DFT results

transition-state theory on rev-vdW-DF2//r2SCAN+rVV10 (no better than guessing on published processes) run on bare Ru(0001) versus amorphous SiO2 with 4.1 Si-CH3 per nm², initial uptake of (1-ethyl-1,4-cyclohexadiene)(ethylbenzene)ruthenium with no inhibitor, precursor at 10 Pa (remark: this method missed its lab check on sticking probabilities; first steps on ideal surfaces, not a film's selectivity; one patch of a glass that a learned potential made; the slab may have a lower form; this approach missed its lab check on selectivity; uptake on Ru(0001) may be too high; uptake on methylated SiO2 is rough) finished: log10 of the uptake rate on Ru(0001) over that on methylated SiO2 (150 °C) = 36.6, log10 of the uptake rate on Ru(0001) over that on methylated SiO2 (250 °C) = 31.1, log10 of the uptake rate on Ru(0001) over that on methylated SiO2 (350 °C) = 27.4